Simulation summary

According to r2SCAN meta-GGA, YNb2Co9 (space group R-3m) has a mean net atomic charge of Y from Bader analysis of 1.64 e, a mean net atomic charge of Nb from Bader analysis of 0.93 e and a mean net atomic charge of Co from Bader analysis of -0.39 e.
According to r2SCAN meta-GGA, Nb3WB4 (space group Pm, No. 6) has a plasma frequency ωp of 5.18 eV, an rms electron group velocity at EF of 6.46 ×10⁵ m/s, a ρλ of 12.7 ×10⁻¹⁶ Ω m², a min. plasma freq. of 4.45 eV, a maximum plasma frequency of 5.95 eV and a resistivity × MFP along the best axis of 10.1 ×10⁻¹⁶ Ω m².
At the r2SCAN+rVV10 level, Tl6IBr3F2 (space group C2/m, No. 12) shows a theoretical smallest valence-to-conduction band separation at the same k-point of 2.03 eV and a theoretical Eg^SOC of 1.79 eV.
At the r2SCAN+U+rVV10 level, MgV6O5F19 (space group P1, No. 1) shows an electron effective mass m* of 15.00 m_0.
According to r2SCAN+rVV10, RhTe2S6 (space group C2/m, No. 12) has a formation energy of -0.12 eV atom⁻¹.
According to r2SCAN+rVV10, AgAsSe3F6 (space group C2/m, No. 12) has an average Bader volume of Ag of 20.5 Å³, an average Bader volume of As of 5.0 Å³, an average Bader volume of Se of 24.6 Å³ and an average Bader volume of F of 14.0 Å³.
According to r2SCAN meta-GGA, Li2Cu2ZrS4 (space group C2/m, No. 12) has a formation energy of -1.21 eV atom⁻¹.
At the r2SCAN meta-GGA level, FrGa3 (space group I-4m2) shows a convex hull distance ΔE_hull of 0.0 meV per atom, a volumetric mass density of 6.64 g/cc and a ΔEf with SOC of -0.170 eV atom⁻¹.